Calculated properties

- product complex of the gas-phase ligand exchange Cu(acac)2 + Si2H6 → CuH(acac) + CH3C(O)CHC(CH3)OSiH2SiH3, doublet; acac: acetylacetonate: ωB97X-D3(BJ) Cu-O distance (bond that the reaction breaks) 3.55 Å, Cu-O Mayer bond order (bond that the reaction breaks) 0.00, Si-H distance (bond that the reaction breaks) 4.91 Å, Si-H Mayer bond order (bond that the reaction breaks) 0.00, Cu-H distance (bond that the reaction forms) 1.52 Å, Cu-H Mayer bond order (bond that the reaction forms) 0.91